Calculated properties

According to PBEsol, a B(O) center in bixbyite In2O3 (Ia-3) (q = +5, off-site relaxation to a geometry resembling B_i + neighboring vacancy) has a distance from B to O (the 2 nearest O among the neighbors of B and of its starting site) of 1.47 Å, a stretching force constant between B and O (the 2 nearest O among the neighbors of B and of its starting site) of 12.1 eV/Å², a distance from B to O (the 3rd to 4th nearest O among the neighbors of B and of its starting site) of 1.51 Å, a stretching force constant between B and O (the 3rd to 4th nearest O among the neighbors of B and of its starting site) of 8.6 eV/Å², a distance from B to In (the 2 nearest In among the neighbors of B and of its starting site) of 2.70 Å and a stretching force constant between B and In (the 2 nearest In among the neighbors of B and of its starting site) of 4.6 eV/Å².

At the HSE06 level, a B(O) center in wurtzite ZnO (P63mc) (q = +3, off-site relaxation to a geometry resembling B_i + neighboring vacancy) (remark: from a small supercell, whose images affect the defect strongly) shows a distance from B to O (the nearest O among the neighbors of B and of its starting site) of 1.39 Å, a distance from B to O (the 2nd to 3rd nearest O among the neighbors of B and of its starting site) of 1.41 Å, a distance from B to Zn (the nearest Zn among the neighbors of B and of its starting site) of 2.34 Å, a distance from B to Zn (the 2nd nearest Zn among the neighbors of B and of its starting site) of 2.73 Å, a distance from B to Zn (the 3rd to 4th nearest Zn among the neighbors of B and of its starting site) of 2.81 Å and a distance from B to Zn (the 5th nearest Zn among the neighbors of B and of its starting site) of 4.52 Å.